Simulation summary

PET-OMat-S (machine-learned potential) predicts that TiTaC [P3m1, no. 156] (remark: without LO-TO splitting) has a highest zone-center phonon of 614 cm⁻¹.

PET-MAD-S 1.6 (machine-learned potential) gives Hf₂TiC₃ [P3̄m1, no. 164] (remark: without LO-TO splitting) a highest zone-center phonon of 679 cm⁻¹.

GGA-PBEsol gives ordered Sn₀.₅Ge₀.₂₅Si₀.₂₅ [R3m, no. 160] (remark: without LO-TO splitting) a highest zone-center phonon of 326 cm⁻¹.

MACE-MPA-0+D3(BJ) (machine-learned potential) gives MgTaNbO₆ [P4₂nm, no. 102] (remark: without LO-TO splitting) a highest zone-center phonon of 861 cm⁻¹.

PET-MAD-S 1.6+D3(BJ) (machine-learned potential) predicts that Bi2Sb2Se3Te3 [C2/m] (remark: without LO-TO splitting) has a highest zone-center phonon of 183 cm⁻¹.

PET-MAD-S 1.6 (machine-learned potential) gives HfZrTiN₃ [Imm2, no. 44] (remark: without LO-TO splitting) a highest zone-center phonon of 548 cm⁻¹.

GGA-PBE gives Al₄As₃F₃ [Cm, no. 8] (remark: without LO-TO splitting) a highest zone-center phonon of 638 cm⁻¹.

PET-OMat-S+D3(BJ) (machine-learned potential) predicts that a sheet of β-InSe [P63/mmc] (1 layer) (remark: without LO-TO splitting) has a highest zone-center phonon of 223 cm⁻¹.

PET-OMAD-S+D3(BJ) (machine-learned potential) gives BiSbSTe₂ [R3m, no. 160] (remark: without LO-TO splitting) a highest zone-center phonon of 208 cm⁻¹.

GGA-PBEsol gives ordered In₀.₂Ga₀.₈ [P4/nbm, no. 125] (remark: without LO-TO splitting) a highest zone-center phonon of 179 cm⁻¹.

MACE-MPA-0 (machine-learned potential) predicts that AuAgIn [R3m] (remark: without LO-TO splitting) has a highest zone-center phonon of 136 cm⁻¹.

GGA-PBE predicts that IrCoSi₂ [P2₁, no. 4] (remark: without LO-TO splitting) has a highest zone-center phonon of 406 cm⁻¹.

MACE-MPA-0 (machine-learned potential) predicts that Fe₃PtPdNi [Amm2, no. 38] (remark: without LO-TO splitting) has a highest zone-center phonon of 219 cm⁻¹.

MEAM (force field) gives CoCu [C2/m] (remark: without LO-TO splitting) a highest zone-center phonon of 240 cm⁻¹.

GGA-PBEsol gives LaSi2NbO8 [I-4m2] (remark: without LO-TO splitting) a highest zone-center phonon of 1031 cm⁻¹.

MACE-MPA-0 (machine-learned potential) predicts that CoPt2Ni [Pmmm] (remark: without LO-TO splitting) has a highest zone-center phonon of 206 cm⁻¹.

PET-OMat-S (machine-learned potential) gives TaMoN2 [P-3m1] (remark: without LO-TO splitting) a highest zone-center phonon of 550 cm⁻¹.

PET-OMat-S (machine-learned potential) predicts that ordered NiGe₀.₅Si₀.₅ [P2₁/m, no. 11] (remark: without LO-TO splitting) has a highest zone-center phonon of 374 cm⁻¹.

SevenNet-l3i5 (machine-learned potential) gives Fe3Co2Ni [P-3m1] (remark: without LO-TO splitting) a highest zone-center phonon of 261 cm⁻¹.

PBE+D3(BJ) predicts that ordered W₀.₅Mo₀.₅O₂ [Cm, no. 8] (remark: without LO-TO splitting) has a highest zone-center phonon of 711 cm⁻¹.

GGA-PBE predicts that Mg₅Cd [C2/m, no. 12] (remark: without LO-TO splitting) has a highest zone-center phonon of 254 cm⁻¹.

r²SCAN predicts that ordered YSc₀.₅In₀.₅N₂ [I4̄m2, no. 119] (remark: without LO-TO splitting) has a highest zone-center phonon of 484 cm⁻¹.

PET-OMAD-S (machine-learned potential) gives Li4BaN2 [I41/amd] (remark: without LO-TO splitting) a highest zone-center phonon of 677 cm⁻¹.

PET-MAD-S 1.6 (machine-learned potential) predicts that PbSiGe₂ [R3m, no. 160] (remark: without LO-TO splitting) has a highest zone-center phonon of 369 cm⁻¹.